{"formula": "decomposition of surface-bound CH₃I to surface-bound CH₃ and iodine adatom on Mo(110)", "xc": "r2SCAN+rVV10//rev-vdW-DF2", "remark": "the same calculation in rev-vdW-DF2 missed its lab check", "transition-state energy relative to the adsorbed reactant [eV]": 0.24, "E_a,app (from the gas-phase reactant) [eV]": -1.18}
{"formula": "decomposition of surface-bound CH₂C(O)O to surface-bound CHC(O)O and hydrogen adatom on Ru(101̄5)", "xc": "RPBE//rev-vdW-DF2", "transition-state energy relative to the adsorbed reactant [eV]": 0.99}